Computed values

At the r2SCAN level, a (100)-oriented surface of tetragonal Mn<sub>4</sub>N<sub>3</sub> (No. 139) shows a work function of 3.51 eV.

At the r2SCAN level, a (011)-oriented surface of monoclinic LaNiGa (No. 14) (non-spin-polarized) shows a work function of 2.64 eV.

According to r2SCAN, a (211)-oriented surface of CsCl-type ZrZn has a work function of 3.78 eV.

According to r2SCAN, a (11-24)-oriented surface of hexagonal Ni<sub>2</sub>Ga (No. 194) (non-spin-polarized) has a work function of 4.67 eV.

According to r2SCAN, a (101)-oriented surface of orthorhombic ThNi<sub>2</sub> (No. 65) (non-spin-polarized) has a work function of 3.32 eV.

According to r2SCAN, the (11-20) surface of Zr2Fe3Si (P63/mmc) has a work function of 4.05 eV.

At the r2SCAN level, a (011)-oriented surface of orthorhombic ZrAsTe (No. 71) shows a work function of 5.12 eV.

At the r2SCAN level, a (101)-oriented surface of tetragonal MnFeGa<sub>2</sub> (No. 123) shows a work function of 4.29 eV.

According to r2SCAN, a (1-20)-oriented surface of triclinic Hf<sub>7</sub>N<sub>8</sub> (No. 2) has a work function of 2.22 eV.

According to r2SCAN, a (001)-oriented surface of monoclinic FeCo<sub>4</sub>Ga (No. 12) has a work function of 4.42 eV.

According to r2SCAN, a (211)-oriented surface of orthorhombic TiGe (No. 62) has a work function of 4.11 eV.

According to r2SCAN, the (20-21) surface of TaOs3 (P63/mmc) has a work function of 4.94 eV.